* orthorhombic CaPtO₃ [Cmcm, No. 63]: optB88-vdW E_form -1.9 eV/atom
* hexagonal chromium gallium carbide (Cr₂GaC) [P6₃/mmc, No. 194]: optB88-vdW compression modulus 166 GPa; vs experimental value: bulk modulus = 188 GPa (MAX phase)